First-principles data

formula & space group & case & theory & remark & result \\
\hline
CaO₃ & Aea2, #41 & - & r2SCAN+rVV10 & - & ΔHf -1.60 eV per atom \\
GdLuO₃ & Pnma, #62 & - & HSE & - & calculated band-gap energy 6.08 eV \\
hollandite-type manganese dioxide & - & - & r2SCAN+U & - & net magnetization 0.00 μB per atom \\
Ruddlesden–Popper Ba₃Sn₂O₇ & - & - & r²SCAN & - & electronic part of the relative permittivity at the r²SCAN level 4.12 \\
Ni₂V₄MoO₁₅ & C2/m, #12 & - & r2SCAN+U+rVV10 & - & compression modulus 91 GPa \\
BiSbSe₂S & P6̄m2, #187 & orbitals: Bi S Sb Se & r2SCAN+D4 & - & proportion of sulfur p states at the bottom of the conduction band of a free-standing single layer 0.00 %; Sb s-orbital character of the CBM in the freestanding monolayer 1 %; proportion of antimony p states at the bottom of the conduction band of a free-standing single layer 42 %; Se s-orbital character of the CBM in the freestanding monolayer 9 %; proportion of selenium p states at the bottom of the conduction band of a free-standing single layer 8 % \\
K₂CuV₂O₈ & P2₁, #4 & - & r2SCANh & - & calculated direct band gap 2.48 eV; density ρ 3.07 g/cm3; formation energy with respect to competing phases 144 meV/atom \\
ullmannite-type PdSbS(100) surface & - & - & RPBE & - & DFT-RPBE adsorption energy E_ads of O 1.67 eV; energy of adsorption of CO (GGA-RPBE) -0.11 eV; ΔE_O* − ΔE_CO* from RPBE 1.78 eV \\
LiLuTe₂(101̄2) surface & P3̄m1, #164 & - & r²SCAN & - & surface energy 0.39 J/m^2 \\
YThRu₂ & Amm2, #38 & - & r²SCAN & - & calculated band-gap energy 0.00 eV \\
sodium orthotantalate (Na₃TaO₄) & Pmn2₁, #31 & (010) slab & r²SCAN & - & E_vac − E_VBM 5.39 eV \\
Na₃AsO₃S(112̄0) surface & R3c, #161 & - & r2SCAN+rVV10 & - & EA (semi-local DFT) 1.25 eV; semilocal IP 5.16 eV \\
RaNbO₃(001) surface & Amm2, #38 & - & r2SCAN+rVV10 & - & surface energy 0.49 J/m^2 \\
hafnium titanate (HfTiO₄) & C2/m, #12 & - & r²SCAN & - & average volume per atom 12.7 Å3/atom \\
K₂PbSnBr₂Cl₄ & P2₁/m, #11 & - & r2SCAN+rVV10 & - & shear modulus 11 GPa; modulus of elasticity in tension 28 GPa \\
MgAl₂SiN₄ & Pmn2₁, #31 & - & r2SCAN+rVV10 & - & density ρ 3.22 g/cm3; formation energy with respect to competing phases 4 meV/atom; cohesive energy Ec 5.71 eV per atom \\
zirconium silicon telluride (ZrSiTe) & P4/nmm, #129 & - & r2SCAN+rVV10 & - & average surface energy γ_avg of the Wulff particle 0.55 J/m^2; area fraction of the dominant facet family in the Wulff shape 71 %; Wulff shape flatness 5.01; crystal elongation from the Wulff construction 1; equilibrium morphology sphericity 0.62; energy of formation for a particle 5 nanometres in size -0.770 eV per atom \\
Ti2IrTl & I4/mmm & - & r²SCAN & - & ΔHf -0.46 eV per atom \\
Ba₄Sb₂Te(130) surface & Cc, #9 & - & r2SCAN+rVV10 & may be polar & surface energy 0.64 J/m^2 \\
Ta₄HgTe₂ & I4/mmm, #139 & - & r²SCAN & - & ΔHf -0.21 eV per atom \\
NaSr₂AsO₄ & Pmn2₁, #31 & - & a learned potential, on a structure that the potential relaxed and DFT didn't & - & equilibrium volume V0 from ML force field relaxation only (no DFT relaxation) 15.44 Å3/atom; MLIP formation energy (MLIP-relaxed structure, no DFT relaxation) -2.488 eV per atom; ML-potential decomposition energy (negative if stable, structure relaxed by the potential and not by DFT) -17 meV/atom \\
2H delafossite silver aluminum oxide & - & - & r²SCAN & - & net magnetization 0.00 μB per atom \\
Li8Th3HfTe12 & C2 & (001) surface, slab: large & the study of adsorption in HSE06+D4 (starting from r2SCAN's structures) & - & energy of adsorption of CO from the D4-corrected HSE06 hybrid functional -0.94 eV \\
Pb₈Bi₉Te₉ & Amm2, #38 & non-spin-polarized & r2SCAN+rVV10 & - & ΔHf -0.28 eV per atom \\